DFT results

Task: estimate the r²SCAN result for P substituting for N in MgZr3N [Pm-3m] (1 in 8).
Answer: substitutional energy 2.45 eV